First-principles data

According to ωB97M-V/SMD//B3LYP-D4, the aqueous Ge(OH)3-OGe(OH)3 + H3PO4 reaction (Ge–O cleavage, GeO2 cluster model) (6 further explicit waters, etchant at 1 mol/L, associative path) (remark: this method missed its lab check; the change with temperature is unreliable; B3LYP-D4 and ωB97M-V disagree, so the saddle may be misplaced) has an overall free-energy barrier ΔG‡ (80 °C, largest climb from the reactants or any earlier minimum) of 54.9 kJ/mol, a base-10 logarithm of the per-bond Eyring rate in s⁻¹ at 80 °C and an etchant concentration of 1 mol L⁻¹ of 4.7, an overall free-energy barrier ΔG‡ (160 °C, largest climb from the reactants or any earlier minimum) of 75.9 kJ/mol and a base-10 logarithm of the per-bond Eyring rate in s⁻¹ at 160 °C and an etchant concentration of 1 mol L⁻¹ of 3.8.
According to ωB97M-V/SMD//B3LYP-D4, the oxidation of the Ge–Si bond in the SiGe cluster model Ge(SiH3)(OH)F-SiH3 by H2O2 in aqueous solution (3 further explicit waters, etchant at 1 mol/L, multistep oxidation) (remark: this method missed its lab check; the change with temperature is unreliable; rough, as its top isn't a saddle; ωB97M-V's barriers for Ge and SiGe are far above those from measured etch rates) has an overall free-energy barrier ΔG‡ (80 °C, largest climb from the reactants or any earlier minimum) of 84.5 kJ/mol and a base-10 logarithm of the per-bond Eyring rate in s⁻¹ at 80 °C and an etchant concentration of 1 mol L⁻¹ of 0.4.
At the ωB97M-V/SMD//B3LYP-D4 level, the aqueous cleavage of the Si-O bond of Si(NH2)2(OH)-OSiH3 (a cluster model of silicon oxynitride) by HO2⁻ (keeping its O-O bond) (3 further explicit waters, etchant at 1 mol/L, associative path) (remark: this method missed its lab check; the change with temperature is unreliable; probably overstates the barrier, as another protonated group would leave first) shows an effective activation Gibbs energy at 80 °C (maximum rise above the lowest preceding minimum, reactants and off-path minima included) of 60.2 kJ/mol and a base-10 logarithm of the per-bond Eyring rate in s⁻¹ at 80 °C and an etchant concentration of 1 mol L⁻¹ of 4.0.
According to ωB97M-V/SMD//B3LYP-D4, the aqueous cleavage of the In-O bond of [In(OH)3-OSi(OH)3]⁻ (a cluster model of a silicate of In) by HCl (3 further explicit waters, etchant at 1 mol/L, its parts already together, a path on which the metal first binds the new group) (remark: this method missed its lab check; the change with temperature is unreliable; the metal has fewer neighbors than in many solids, so may react far more easily than its film; the metal may hold too few waters; ωB97M-V's barriers on metals are below measured ones; forms with a further bridge, which can be much lower, were left out) has an overall free-energy barrier ΔG‡ (80 °C, largest climb from the reactants or any earlier minimum) of 26.9 kJ/mol and a per-bond log10 TST rate (rate in s⁻¹) for 1 M preassociated etchant at T = 80 °C of 8.9.